First-principles data

formula & symmetry & case & method & remark & result \\
\hline
AgTi$_3$Te$_6$(11-20) slab & R-3 & 6.6 Å slab & PET-OMAD-S (machine-learned potential) & - & surface energy σ 0.46 J m⁻² \\
scheelite-type MoCaO$_4$ & - & point defect Ga$_\text{Ca}$, 1/4 substitution & r2SCAN meta-GGA & - & net spin magnetization integrated over the cell 1 μ_B; largest local spin magnetic moment μ$_{spin}$ 0.401 μ_B \\
Al$_8$Cu$_3$Ru & C222 & point defect V$_\text{Cu}^{0}$ (site 3 of 3), supercell size: 36 atoms, reference: pure elements & DFT (PBEsol) & - & defect formation enthalpy ΔH$_f$ 1.31 eV \\
Ga$_2$CaSiN$_4$ & I-42m & - & GW (G0W0 from r²SCAN) & - & calculated direct band gap 3.628 eV \\
GaCu$_2$Mn & Fm-3m & - & SevenNet-0 (machine-learned potential) & - & lowest ω$_{opt}$(Γ) (< 0 if imaginary) 117.1 cm⁻¹ \\
Ta2Mn3Ni & P63/mmc & - & MACE-MPA-0 (machine-learned potential) & - & volume per atom 13.0 A^3/atom \\
Al$_6$Ni$_3$CoRu$_2$ & P3m1 & point defect Al$_\text{Ni}^{0}$ (site 1 of 3), 36 atoms/cell & rev-vdW-DF2 & - & density of electronic states g(E) within roughly 0.4 eV on either side of the Fermi level 0.409 states/eV per atom \\
PdCo$_4$ & R-3m & - & SevenNet-l3i5 (machine-learned potential) & - & volume per atom 12.0 A^3/atom \\
Al$_6$P$_2$AsSb$_3$ & P3m1 & point defect Sn$_\text{Sb}$ (site 1 of 3), 1/12 substitution & PET-OMat-S (machine-learned potential) & - & ΔE$_{sub}$ 0.96 eV \\
CuNiSr$_2$As$_2$ & P-6m2 & point defect V$_\text{Cu}^{0}$, 24 atoms/cell & r2SCAN meta-GGA & doubtful & density of electronic states g(E) within roughly 0.4 eV on either side of the Fermi level 0.505 states/eV per atom \\
GaCr$_3$Zn$_2$Se$_8$ & R-3m & point defect V$_\text{Se}^{0}$ (next to 3 Cr and 1 Zn), 28 atoms/cell & r²SCAN+rVV10 & not the ground state; doubtful: the moment doesn't fit the electron count, so bands are partly filled on this k-mesh & net spin magnetization integrated over the cell 19.78 μ_B; largest local spin magnetic moment μ$_{spin}$ 3.389 μ_B \\
PtCo$_2$(100) slab & Pnma & 10.3 Å slab & HSE06 hybrid DFT & doubtful: it includes the strain energy of another functional's geometry & surface energy σ 1.93 J m⁻² \\
HfTi3C2N2 & P4mm & (110) surface, 6.5 Å film & HISS & - & density of electronic states g(E) within roughly 0.2 eV on either side of the Fermi level 0.212 states/eV per atom \\
Rh2Pt & I4/mmm & neutral Rh vacancy, 27-atom cell & r²SCAN+SOC & - & density of electronic states g(E) within roughly 0.4 eV on either side of the Fermi level 1.382 states/eV per atom \\
KAuS3 & C2/c & (001) surface, 13.8 Å film & r2SCAN meta-GGA & - & surface energy σ 0.12 J m⁻² \\
CdHgS2 & R-3m & (10-10) surface, 7.1 Å film & SG4 & - & E$_{vac}$ − E$_{VBM}$ 4.90 eV \\
Cu$_2$MoTi$_3$(110) slab & P4/mmm & 8.9 Å slab & vdW-DF3-opt1 & - & workfunction 4.55 eV \\
Co$_3$Sc$_2$Si & P6$_3$/mmc & - & HSE06 hybrid DFT & - & density of electronic states g(E) within roughly 0.4 eV on either side of the Fermi level 0.496 states/eV per atom \\
AlZnCuPd & P4mm & point defect V$_\text{Zn}^{0}$, 32 atoms/cell & HSE06 hybrid DFT & - & density of electronic states g(E) within roughly 0.4 eV on either side of the Fermi level 0.236 states/eV per atom \\
NpO$_2$F$_2$ & R-3m & free-standing 2D crystal, 1L nanosheet & rev-vdW-DF2 & - & net spin moment 0.20 Bohr magnetons per atom \\
Fe2Pt3 & Fdd2 & (010) surface, 9.7 Å film & BLYP & doubtful: the cells may differ in a second way, such as a distortion that only some of them made, so their differences needn't come from the stated change & net spin moment 1.44 Bohr magnetons per atom \\
FeNb$_3$Zr$_2$ & R-3m & - & DFT (PBEsol) & - & density of electronic states g(E) within roughly 0.4 eV on either side of the Fermi level 0.930 states/eV per atom; G$_H$ 51.48 GPa; E$_{Hill}$ 139.6 GPa; second-order elastic constant C$_{11}$ 232.1 GPa; second-order elastic constant C$_{12}$ 116.7 GPa; second-order elastic constant C$_{13}$ 134.3 GPa \\
GaCu$_2$Y$_2$ & C2/c & - & rMS-RPBEl & doubtful: it includes the strain energy of another functional's geometry & heat of formation -0.43 eV atom⁻¹ \\
WZn$_2$MgN$_4$ & I-42m & point defect Sb$_\text{Mg}$, 1/5 substitution & r2SCAN meta-GGA & - & net spin magnetization integrated over the cell 1 μ_B; largest local spin magnetic moment μ$_{spin}$ 0.168 μ_B \\
Mg3MnO4 & Cmmm & Al substituting for Mn, 1 in 8 & N12 & doubtful: the moment doesn't fit the electron count, so bands are partly filled on this k-mesh & net spin magnetization integrated over the cell 5.079 μ_B; largest local spin magnetic moment μ$_{spin}$ 4.269 μ_B \\
ZnCuCsSe$_2$ & Cmme & point defect V$_\text{Zn}^{0}$, 30 atoms/cell & r2SCAN meta-GGA & - & avg. 1NN radial relaxation around the defect (+ outward, − inward) 0.145 Å; largest displacement of a host atom 1.075 Å \\
CaSrPbBaTe$_4$ & P2/m & - & TM & - & reciprocal of the direction-averaged inverse hole effective mass 0.562 mₑ; energy relative to the composition-weighted average of Ba$_2$SrCaTe$_4$ and Pb$_2$SrCaTe$_4$ in their P2/m forms 22.61 meV atom⁻¹ \\
Pt5Cu & C2/m & - & vdW-DF3-opt1 & doubtful: it includes the strain energy of another functional's geometry & heat of formation -0.06 eV atom⁻¹ \\
AlY$_6$Sb$_2$ & P-62m & - & HSE06 hybrid DFT & - & calculated bandgap energy 0.00 eV \\
15R-SiC & - & point defect Pt$_\text{Si}$ (site 4 of 5), 1/35 substitution & AM05 & doubtful: the moment doesn't fit the electron count, so bands are partly filled on this k-mesh & net spin magnetization integrated over the cell 1.567 μ_B; largest local spin magnetic moment μ$_{spin}$ 0.462 μ_B \\
Rb2RhF6 & P-3m1 & (11-20) surface, 11.8 Å film & r2SCAN meta-GGA & - & largest local spin magnetic moment μ$_{spin}$ 0.680 μ_B \\
Ti2Co3Si & P63/mmc & (10-10) surface, 12.4 Å film & r²SCAN+rVV10 & - & density of electronic states g(E) within roughly 0.2 eV on either side of the Fermi level 0.960 states/eV per atom \\